First-principles data

crystal & case & functional & remark & isotropic ¹⁷O hyperfine constant A_iso [MHz] & axial component of the ¹⁷O hyperfine tensor, (A∥ − A_iso)/2 [MHz] & ¹⁷O NQCC [MHz] & EFG asymmetry parameter η & Voronoi spin population of the atom [electrons] & s-orbital spin population in the atom's PAW sphere [electrons] \\
\hline
monoclinic HfO2 & Sr_Hf–S_O complex, charge +1, spin 1/2, on the O site with 3 Hf at a mean 2.08 Å, about C1 symmetry, nucleus: O with 1 S at 2.03 Å and 3 Hf at 2.15 to 2.21 Å, 2.03 Å from the atom with the most spin & hybrid DFT (HSE06) & this charge is never the stable one & -52.0 & -36.7 & -4.55 & 0.26 & 0.219 & 0.007 \\